DFT results

Task: estimate the r2SCAN + T-matrix and Boltzmann transport result for a Li atom occupying an In lattice site in zinc-blende indium phosphide (charge state -2, free-carrier scattering neglected, defect concentration 1 × 10²⁰ cm⁻³) (remark: this method missed its lab check on dopants that give free carriers; the defect's scattering is probably a little low; the change in the bonds probably reaches beyond the atoms calculated).
Answer: lattice thermal conductivity κL at 300 K for a boundary mean free path of 20 nm 3.47 W m-1 K-1, lattice thermal conductivity κL at 300 K for a boundary mean free path of 100 nm 7.06 W m-1 K-1 and lattice thermal conductivity κL at 300 K for a boundary mean free path of 1000 nm 13.5 W m-1 K-1

Task: estimate the r2SCAN + T-matrix and Boltzmann transport result for Sn on B's site in zinc-blende BP [F-43m] (charge +1, no free-carrier scattering, 1e20 defects/cm³) (remark: this method missed its lab check on dopants that give free carriers).
Answer: lattice thermal conductivity κL at 300 K for a boundary mean free path of 20 nm 26.3 W m-1 K-1, lattice thermal conductivity κL at 300 K for a boundary mean free path of 100 nm 56.3 W m-1 K-1 and lattice thermal conductivity κL at 300 K for a boundary mean free path of 1000 nm 87.4 W m-1 K-1

Q: What does r2SCAN + T-matrix and Boltzmann transport give for a C atom occupying a Ga lattice site in alpha-gallium oxide (off-centre C configuration, q = +1, n_def = 1 × 10^20 cm^-3, phonon–electron scattering omitted, directional avg.) (remark: this method missed its lab check on dopants that give free carriers; the defect's scattering is probably a little low)?
A: The lattice thermal conductivity κL at 300 K for a boundary mean free path of 20 nm is 5.08 W m-1 K-1, the lattice thermal conductivity κL at 300 K for a boundary mean free path of 100 nm is 7.46 W m-1 K-1 and the lattice thermal conductivity κL at 300 K for a boundary mean free path of 1000 nm is 10.8 W m-1 K-1.

Task: estimate the PBEsol (partly with r2SCAN force constants) + T-matrix and Boltzmann transport result for the O vacancy in indium gallium zinc oxide (ZnInGaO₄) [R3m] (direction-averaged, ordered crystal model, O site in a 1 Ga/3 Zn coordination shell, defect charge q = +2, phonon-electron scattering omitted) (remark: the same calculation in r2SCAN missed its lab check on dopants that give free carriers; the defect's scattering is probably a little low; the real, disordered material conducts heat much less well; a lower structure may have been missed; this charge state may not be the stable one).
Answer: lattice contribution to the thermal conductivity at 300 K with 1 × 10¹⁷ defects per cm³ 23.2 W m-1 K-1, κ_lat(300 K) at a defect concentration of 1×10¹⁸ cm⁻³ 23.1 W m-1 K-1, lattice thermal conductivity κl (300 K, 1e19 defects/cm³) 22.0 W m-1 K-1, lattice thermal conductivity (LTC) with 1 × 10^20 defects/cm^3 at T = 300 K 17.3 W m-1 K-1 and 300 K lattice thermal conductivity at a defect density of 1E21 cm-3 9.30 W m-1 K-1

Q: What does HSE06 (partly with r2SCAN force constants) + T-matrix and Boltzmann transport give for Pt on C's site in 4H-SiC [P63mc] (4H polytype, quasi-cubic (k) C site, neutral, averaged over directions) (remark: the same calculation in r2SCAN missed its lab check; from a small supercell, whose images affect the defect strongly)?
A: The lattice contribution to the thermal conductivity at 300 K with 1 × 10¹⁷ defects per cm³ is 465 W m-1 K-1, the κ_lat(300 K) at a defect concentration of 1×10¹⁸ cm⁻³ is 426 W m-1 K-1, the lattice thermal conductivity κl (300 K, 1e19 defects/cm³) is 297 W m-1 K-1 and the lattice thermal conductivity (LTC) with 1 × 10^20 defects/cm^3 at T = 300 K is 116 W m-1 K-1.

Q: What does r2SCAN + T-matrix and Boltzmann transport give for the O vacancy in tetragonal germanium dioxide (charge state +2, free-carrier scattering neglected, defect concentration 1 × 10²⁰ cm⁻³) (remark: this method missed its lab check on dopants that give free carriers; the defect's scattering is probably a little low; a lower structure may have been missed; this charge state may not be the stable one)?
A: The phonon thermal conductivity normal to the c-axis at 300 K is 34.8 W m-1 K-1 and the κph(300 K) along c is 56.8 W m-1 K-1.

Task: estimate the HSE06 (partly with r2SCAN force constants) + T-matrix and Boltzmann transport result for a Zr atom occupying a Ge lattice site in zinc-blende GeSi (ordered cell, q = 0, Zr relaxed off-site, n_def = 1e20 cm⁻³) (remark: the same calculation in r2SCAN missed its lab check; from a small supercell, whose images affect the defect strongly; the real, disordered material conducts heat much less well).
Answer: lattice thermal conductivity κL at 300 K for a boundary mean free path of 20 nm 7.23 W m-1 K-1, lattice thermal conductivity κL at 300 K for a boundary mean free path of 100 nm 13.6 W m-1 K-1 and lattice thermal conductivity κL at 300 K for a boundary mean free path of 1000 nm 23.6 W m-1 K-1

Task: estimate the HSE06 (partly with r2SCAN force constants) + T-matrix and Boltzmann transport result for an Au atom occupying a Sn lattice site in rutile tin dioxide [P4₂/mnm] (q = +1, without phonon-carrier scattering, orientational average) (remark: the same calculation in r2SCAN missed its lab check on dopants that give free carriers; the defect's scattering is probably a little low).
Answer: lattice contribution to the thermal conductivity at 300 K with 1 × 10¹⁷ defects per cm³ 47.7 W m-1 K-1, κ_lat(300 K) at a defect concentration of 1×10¹⁸ cm⁻³ 47.6 W m-1 K-1, lattice thermal conductivity κl (300 K, 1e19 defects/cm³) 46.8 W m-1 K-1, lattice thermal conductivity (LTC) with 1 × 10^20 defects/cm^3 at T = 300 K 40.7 W m-1 K-1 and 300 K lattice thermal conductivity at a defect density of 1E21 cm-3 22.7 W m-1 K-1

Q: What does HSE06 (partly with r2SCAN force constants) + T-matrix and Boltzmann transport give for Al on a lattice site in cubic diamond (carbon) (defects of charge -1, ignoring scattering from mobile carriers) (remark: the same calculation in r2SCAN missed its lab check on dopants that give free carriers)?
A: The lattice contribution to the thermal conductivity at 300 K with 1 × 10¹⁷ defects per cm³ is 2600 W m-1 K-1, the κ_lat(300 K) at a defect concentration of 1×10¹⁸ cm⁻³ is 2450 W m-1 K-1, the lattice thermal conductivity κl (300 K, 1e19 defects/cm³) is 1800 W m-1 K-1, the lattice thermal conductivity (LTC) with 1 × 10^20 defects/cm^3 at T = 300 K is 870 W m-1 K-1 and the 300 K lattice thermal conductivity at a defect density of 1E21 cm-3 is 346 W m-1 K-1.

Task: estimate the HSE06 (partly with r2SCAN force constants) + T-matrix and Boltzmann transport result for a W atom occupying an Al lattice site in sapphire (alumina) (charge state 0, 3 unpaired spins, defect concentration 1e20 cm⁻³) (remark: the same calculation in r2SCAN missed its lab check; leaves out scattering by the defect's spin or reorientation; may not be converged in the phonon mesh).
Answer: phonon thermal conductivity normal to the c-axis at 300 K 24.4 W m-1 K-1 and κph(300 K) along c 25.3 W m-1 K-1

Task: estimate the HSE06 (partly with r2SCAN force constants) + T-matrix and Boltzmann transport result for a P atom occupying a B lattice site in cubic boron arsenide [F-43m] (charge q = 0, n_def = 1×10²⁰ cm⁻³) (remark: the same calculation in r2SCAN missed its lab check; rough, as its electronic state depends on the k-points; the force constants are rough).
Answer: lattice thermal conductivity κL at 300 K for a boundary mean free path of 20 nm 17.4 W m-1 K-1, lattice thermal conductivity κL at 300 K for a boundary mean free path of 100 nm 39.9 W m-1 K-1 and lattice thermal conductivity κL at 300 K for a boundary mean free path of 1000 nm 62.7 W m-1 K-1

Q: What does r2SCAN + T-matrix and Boltzmann transport give for Re on Al's site in wurtzite AlN [P63mc] (charge +2, 2 unpaired electrons, no free-carrier scattering, 1e20 defects/cm³, averaged over directions) (remark: this method missed its lab check on dopants that give free carriers; the defect's scattering is probably a little low; leaves out scattering by the defect's spin or reorientation)?
A: The lattice thermal conductivity κL at 300 K for a boundary mean free path of 20 nm is 27.2 W m-1 K-1, the lattice thermal conductivity κL at 300 K for a boundary mean free path of 100 nm is 52.2 W m-1 K-1 and the lattice thermal conductivity κL at 300 K for a boundary mean free path of 1000 nm is 73.4 W m-1 K-1.

Task: estimate the PBEsol (partly with r2SCAN force constants) + T-matrix and Boltzmann transport result for a Ca atom occupying a Si lattice site in beta-silicon nitride (charge state -2, free-carrier scattering neglected, defect concentration 1 × 10²⁰ cm⁻³) (remark: the same calculation in r2SCAN missed its lab check on dopants that give free carriers; the defect's scattering is probably a little low; this method makes the pure crystal's conductivity far too high).
Answer: phonon thermal conductivity normal to the c-axis at 300 K 37.7 W m-1 K-1 and κph(300 K) along c 69.1 W m-1 K-1

Task: estimate the PBEsol (partly with r2SCAN force constants) + T-matrix and Boltzmann transport result for an interstitial Si atom in zinc-blende gallium arsenide (charge state +2, free-carrier scattering neglected, defect concentration 1 × 10²⁰ cm⁻³) (remark: the same calculation in r2SCAN missed its lab check on dopants that give free carriers; the defect's scattering is probably a little low; from a small supercell, whose images affect the defect strongly).
Answer: lattice thermal conductivity at 300 K with defect scattering from force-constant changes only (defect mass neglected) 24.9 W m-1 K-1

Task: estimate the r2SCAN + T-matrix and Boltzmann transport result for an As atom occupying a N lattice site in wurtzite gallium nitride [P6₃mc] (q = +1, S = 1/2, n_def = 1 × 10²⁰ cm⁻³, no scattering by free electrons or holes) (remark: this method missed its lab check on dopants that give free carriers; the defect's scattering is probably a little low; leaves out scattering by the defect's spin or reorientation; rough, as its electronic state depends on the k-points; sensitive to a small gap between the defect's levels).
Answer: phonon thermal conductivity normal to the c-axis at 300 K 86.9 W m-1 K-1 and κph(300 K) along c 93.5 W m-1 K-1

Q: What does PBEsol (partly with r2SCAN force constants) + T-matrix and Boltzmann transport give for N on O's site in bixbyite In2O3 [Ia-3] (charge +3, 2 unpaired electrons, N relaxed off the site, no free-carrier scattering) (remark: the same calculation in r2SCAN missed its lab check on dopants that give free carriers; the defect's scattering is probably a little low; leaves out scattering by the defect's spin or reorientation; rough, as it's largely extrapolated to long waves; rough, as an atom is too loosely held to be harmonic)?
A: The 300 K lattice thermal conductivity at a defect density of 1E21 cm-3 is 3.45 W m-1 K-1.

Task: estimate the r2SCAN + T-matrix and Boltzmann transport result for H on O's site in monoclinic HfO2 [P21/c] (threefold O site, charge -1, H relaxed off the site, no free-carrier scattering, averaged over directions) (remark: this method missed its lab check on dopants that give free carriers; the defect's scattering is probably a little low; the change in the bonds probably reaches beyond the atoms calculated; the host's anharmonic force constants fit less well than usual).
Answer: lattice contribution to the thermal conductivity at 300 K with 1 × 10¹⁷ defects per cm³ 13.0 W m-1 K-1, κ_lat(300 K) at a defect concentration of 1×10¹⁸ cm⁻³ 13.0 W m-1 K-1, lattice thermal conductivity κl (300 K, 1e19 defects/cm³) 12.5 W m-1 K-1, lattice thermal conductivity (LTC) with 1 × 10^20 defects/cm^3 at T = 300 K 9.97 W m-1 K-1 and 300 K lattice thermal conductivity at a defect density of 1E21 cm-3 5.24 W m-1 K-1

Task: estimate the PBEsol (partly with r2SCAN force constants) + T-matrix and Boltzmann transport result for a Cl atom occupying an As lattice site in zinc-blende aluminum arsenide (charge state +2, free-carrier scattering neglected, defect concentration 1 × 10²⁰ cm⁻³) (remark: the same calculation in r2SCAN missed its lab check on dopants that give free carriers; the defect's scattering is probably a little low; rough, as an atom is too loosely held to be harmonic).
Answer: LTC at 300 K with the defect modelled solely by changes in interatomic force constants 20.7 W m-1 K-1

Q: What does r2SCAN + T-matrix and Boltzmann transport give for Ca on Zn's site in wurtzite ZnO [P63mc] (neutral, 1e20 defects/cm³) (remark: this method missed its lab check)?
A: The phonon thermal conductivity normal to the c-axis at 300 K is 37.6 W m-1 K-1 and the κph(300 K) along c is 37.9 W m-1 K-1.

Q: What does r2SCAN + T-matrix and Boltzmann transport give for interstitial F in diamond cubic Si [Fd-3m] (charge -1, no free-carrier scattering) (remark: this method missed its lab check on dopants that give free carriers)?
A: The lattice contribution to the thermal conductivity at 300 K with 1 × 10¹⁷ defects per cm³ is 165 W m-1 K-1, the κ_lat(300 K) at a defect concentration of 1×10¹⁸ cm⁻³ is 162 W m-1 K-1, the lattice thermal conductivity κl (300 K, 1e19 defects/cm³) is 148 W m-1 K-1, the lattice thermal conductivity (LTC) with 1 × 10^20 defects/cm^3 at T = 300 K is 105 W m-1 K-1 and the 300 K lattice thermal conductivity at a defect density of 1E21 cm-3 is 56.0 W m-1 K-1.

Task: estimate the HSE06 (partly with r2SCAN force constants) + T-matrix and Boltzmann transport result for a Sb atom occupying an Al lattice site in zinc-blende aluminum phosphide (charge q = 0, n_def = 1×10²⁰ cm⁻³) (remark: the same calculation in r2SCAN missed its lab check; from a small supercell, whose images affect the defect strongly; rough, as an atom is too loosely held to be harmonic; the force constants are rough).
Answer: lattice thermal conductivity κL at 300 K for a boundary mean free path of 20 nm 9.79 W m-1 K-1, lattice thermal conductivity κL at 300 K for a boundary mean free path of 100 nm 16.7 W m-1 K-1 and lattice thermal conductivity κL at 300 K for a boundary mean free path of 1000 nm 21.6 W m-1 K-1

Q: What does r2SCAN + T-matrix and Boltzmann transport give for a Sb atom occupying a Zr lattice site in baddeleyite (zirconia) (charge state +1, free-carrier scattering neglected, defect concentration 1 × 10²⁰ cm⁻³, directionally averaged) (remark: this method missed its lab check on dopants that give free carriers; the defect's scattering is probably a little low; the host's anharmonic force constants fit less well than usual)?
A: The lattice thermal conductivity κL at 300 K for a boundary mean free path of 20 nm is 4.72 W m-1 K-1, the lattice thermal conductivity κL at 300 K for a boundary mean free path of 100 nm is 6.51 W m-1 K-1 and the lattice thermal conductivity κL at 300 K for a boundary mean free path of 1000 nm is 8.21 W m-1 K-1.

Task: estimate the r2SCAN + T-matrix and Boltzmann transport result for a Sn atom occupying an As lattice site in zinc-blende indium arsenide [F-43m] (charge state -1, free-carrier scattering neglected, defect concentration 1 × 10²⁰ cm⁻³) (remark: this method missed its lab check on dopants that give free carriers; the defect's scattering is probably a little low; the host's gap nearly or wholly closes in this functional).
Answer: lattice thermal conductivity κL at 300 K for a boundary mean free path of 20 nm 2.82 W m-1 K-1, lattice thermal conductivity κL at 300 K for a boundary mean free path of 100 nm 5.75 W m-1 K-1 and lattice thermal conductivity κL at 300 K for a boundary mean free path of 1000 nm 11.2 W m-1 K-1